Calculated properties

1. ZrTiSe₂Te₂ (P3m1), at 3 GPa: r²SCAN+D3(BJ) a-axis lattice constant 3.709 Å, unit-cell edge length c 12.29 Å, volumetric mass density 6.263 g/cc, mean nearest-neighbour distance 2.667 Å, min. Ti–1NN distance 2.535 Å, largest Ti–ligand distance in the first coordination shell 2.773 Å
2. gamma-Si₃N₄, -1.6% uniaxial strain along [110]: mTASK theoretical Eg (direct) 4.959 eV; vs measured: unstrained Si3N4 (c (cubic), Fd-3m): band gap = 4.8 eV
3. MgCd₄Zn₃S₈ (P3m1), +1.6% uniaxial strain along [0001]: PBEsol mean atomic volume 22.5 Å^3/atom
4. Ir₄Ag₃ (I4/mmm): r²SCAN enthalpy of formation 0.22 eV/atom
5. Ti₃NbCu₂ (P4/mmm): PBEsol softest optical mode frequency at q = 0 (negative if unstable) 101.2 cm⁻¹
6. SnNi₄S₄ (I-42m): PET-OMat-S (machine-learned potential) enthalpy of formation -0.09 eV/atom
7. Ru₅Co₃ (Im-3m): PET-OMat-S (machine-learned potential) softest optical mode frequency at q = 0 (negative if unstable) -191.8 cm⁻¹
8. Na2LiMnH6 (P-3m1): MN15-L net magnetization 0.40 μ_B/atom
9. CdHgZn₂Te₄ (Pm): Stillinger-Weber (force field) softest optical mode frequency at q = 0 (negative if unstable) 46.31 cm⁻¹
10. FeSn₂ (Fmmm): PBEsol net magnetization 0.00 μ_B/atom
11. K₄AuCuAsP (Cm): PBEsol electron band mass 0.34 m₀
12. SrRuFeO₆ (P-31c), -4.5% biaxial strain in the (0001) plane: AM05 maximum atom-resolved spin moment 1.880 μ_B
13. body-centered cubic Al, at 2.5 GPa: HSEsol DOS near EF (about ±0.2 eV) 0.349 states/eV per atom, average vF 18.41 10⁵ m/s
14. InSbS₃Se (P1): rSCAN directionally averaged hole effective mass (harmonic mean) 1.145 m₀
15. AuNi₂InSn₄ (P-3m1), +1% biaxial strain in the (11-20) plane: HSE12 theoretical energy band gap 0.00 eV
16. HfTi₂N₃ (C2/m), +1% biaxial strain in the (010) plane: PET-OMat-S (machine-learned potential) mean atomic volume 10.6 Å^3/atom